DFT results

InAgSeTe in R3m, No. 160 was studied in HSE06 hybrid DFT, where its electronic DOS in a window of about ±0.4 eV centered on the Fermi energy equals 0.177 states/eV per atom.

Within TASK, platinum-site palladium (Pd_Pt) (site 2 of 2) in Ni5Pt4Ir in P4/mmm, No. 123 (25% Pd) is found to have an electronic DOS in a window of about ±0.4 eV centered on the Fermi energy of 1.100 states/eV per atom, a spin polarization near the Fermi level of -56.93 %, a total magnetization of the cell of 6.816 μB and a maximum site-projected spin moment of 0.974 μB.

Within DFT (PBEsol), gallium-site indium (In_Ga) (site 1 of 3) in Ga4ZnAu3La2 in P-4m2, No. 115 (1 in 16) is found to have an electronic DOS in a window of about ±0.4 eV centered on the Fermi energy of 0.468 states/eV per atom.

Within r2SCAN+D3(BJ), a neutral missing carbon atom (v_C) in Y8C3NS4 in R-3m, No. 166 (32-atom cell) is found to have an electronic DOS in a window of about ±0.4 eV centered on the Fermi energy of 0.245 states/eV per atom.